First-principles data

Q: What does HSE06 on r2SCAN geometries give for a Zn atom (neighbours O at 1.94, 2.03 and 2.03 Å; H at 1.68 Å; nearest metal In at 2.94 Å; 1.68 Å from the defect) at an O vacancy holding one H (charge 0; as H on metal; the missing O was bonded to 2 In and 1 Zn; nearest metals Zn at 1.9 Å, In at 2.1 Å, In at 2.9 Å, In at 3.2 Å and In at 3.4 Å) in amorphous indium zinc oxide with an atomic In:Zn ratio of 1:1 (remark: not checked against measurements; a learned potential made the glass; it may ionize in a larger cell; the isotropic part lacks core polarization; this form is never the stable one in HSE06)?
A: The contact hyperfine coupling to the Zn-67 nucleus is 17.7 MHz, the principal value of A(⁶⁷Zn) with the smallest magnitude is 16.4 MHz, the principal ⁶⁷Zn HFCC (middle in magnitude) is 16.6 MHz and the principal ⁶⁷Zn hyperfine coupling constant of largest magnitude is 20.1 MHz.

Q: What does LAK on r2SCAN geometries give for a Zn atom (neighbours O at 1.93, 1.94 and 2.01 Å; nearest metal Ga at 2.71 Å; 2.25 Å from the defect) at an O vacancy holding one H (charge 0; as H on metal; the missing O was bonded to 1 In, 1 Ga and 1 Zn; nearest metals Ga at 1.3 Å, Zn at 2.2 Å, In at 2.3 Å, In at 3.1 Å and Ga at 3.5 Å) in InGaZnO4 (amorphous, quench rate = 270 K/ps) (remark: not checked against measurements; a learned potential made the glass; it may ionize in a larger cell; the isotropic part lacks core polarization; this form is never the stable one in HSE06)?
A: The contact hyperfine coupling to the Zn-67 nucleus is 107 MHz, the principal value of A(⁶⁷Zn) with the smallest magnitude is 96.0 MHz, the principal ⁶⁷Zn HFCC (middle in magnitude) is 100 MHz and the principal ⁶⁷Zn hyperfine coupling constant of largest magnitude is 125 MHz.

Task: estimate the r2SCAN result for a Zn atom (neighbours O at 1.99, 2.03, 2.03 and 2.05 Å; H at 2.02 Å; nearest metal Zn at 2.87 Å; 2.02 Å from the defect) at an O vacancy holding one H (charge 0; as H on metal; the missing O was bonded to 1 In, 1 Ga and 2 Zn; nearest metals In at 1.6 Å, Zn at 2.3 Å, Zn at 2.4 Å, Ga at 2.4 Å and Ga at 3.5 Å) in amorphous InGaZnO_x (In/Ga/Zn molar ratio 1/1/2) (remark: not checked against measurements; a learned potential made the glass; the isotropic part lacks core polarization; this form is never the stable one in HSE06).
Answer: contact hyperfine coupling to the Zn-67 nucleus 15.9 MHz, principal value of A(⁶⁷Zn) with the smallest magnitude 13.8 MHz, principal ⁶⁷Zn HFCC (middle in magnitude) 15.3 MHz and principal ⁶⁷Zn hyperfine coupling constant of largest magnitude 18.5 MHz